In4GaAsSb4 [Imm2, #44], under biaxial strain of -1.2% in the (001) plane by DFT-PBEsol -> volume 31.7 Å³ per atom